Computed values

According to HSE03, GaAlNP (112̄0) (space group P3m1, #156) (5.2 Å thick film) has a theoretical band gap E_g of 1.83 eV. According to LDA, α-cristobalite-like CO₂ (100) (4.0 Å thick film) has a theoretical band gap E_g of 4.64 eV. At the HSE06 level, diaspore (HAlO2) (space group Pnma) shows a theoretical band gap E_g of 7.38 eV. According to HSE06, Cs₄SnTeS₃ (space group R3m, #160) has a theoretical band gap E_g of 2.81 eV. At the LDA level, ordered WS₁.₂Se₀.₈ (space group Cm, #8) shows a theoretical band gap E_g of 0.88 eV. According to r²SCAN, Nb6Fe7 (space group R-3m) has a theoretical band gap E_g of 0.00 eV. At the LDA level, a sheet of Sn2SSe shows a theoretical band gap E_g of 0.90 eV. At the GGA-PBE level, Ga₃Al₂PAs₄ (112̄0) (space group R3m, #160) (4.0 Å thick film) shows a theoretical band gap E_g of 1.79 eV. According to HSE06, a (100) surface slab of ordered GaAs₀.₄Sb₀.₆ (film thickness ~8 Å, {110}-oriented with respect to the parent cubic axes, P in place of the outermost As) has a theoretical band gap E_g of 1.42 eV. At the HSE06 level, Cd₃HgSe₃S (space group Pm, #6) shows a theoretical band gap E_g of 0.76 eV. At the r2SCAN+D3(BJ) level, Sr2ZrTiO6 (space group I4/m) shows a theoretical band gap E_g of 3.17 eV. According to LDA, a free-standing 2D crystal of ordered GeAs₀.₅P₀.₅ (space group Cm, #8) (2 ML) has a theoretical band gap E_g of 0.72 eV. At the r²SCAN level, AuInNI (space group C2) shows a theoretical band gap E_g of 0.31 eV. At the B3LYP level, ZrHfGeSiO₈ (space group Pmmm, #47) shows a theoretical band gap E_g of 3.31 eV. At the LDA level, BiSb₃STe₂Se₃ (space group Cm, #8) (remark: doubtful: the gap is so narrow that the bands may be crossed or inverted) shows a theoretical band gap E_g of 0.03 eV. At the GGA-PBE level, the (110) surface of chalcopyrite CuAlS2 (space group I-42d) (3.8 Å film) shows a theoretical band gap E_g of 2.60 eV. When bulk CuAlS2 (I-42d) is measured, the band gap is 3.4 eV.